Calculated properties

Q: What does RPBE//rev-vdW-DF2 give for the reaction Ir(C2H4)* → Ir* + C2H4* on Al/Ir-terminated IrAl(110) precovered with 5.9 AlCl per nm² (1.02 nm² cell) (remark: the layer rearranges into a higher form than its reference, and a lower one may exist; only an estimate, as no saddle converged)?
A: The E_TS − E_IS, with the adsorbed reactant as initial state is 2.28 eV.